First-principles data

Compound & System & Functional & Remark & 0 K thermochemical limit for the reaction [eV] \\
\hline
dissociative electron attachment to gas-phase C$_5$F$_{12}$ yielding CF$_3$CFCF$_2$CF$_2$CF$_3$⁻ + F & parent molecule: perfluoropentane & B2GP-PLYP-D3(BJ)//ωB97X-D3(BJ) & not checked against measurements & 2.08 \\
gas-phase dissociative electron attachment e⁻ + ZrCl3(NMe2) → ZrCl2(NMe2)⁻ + Cl & - & r²SCAN-D4//ωB97X-D3(BJ) & not checked against measurements & 4.40 \\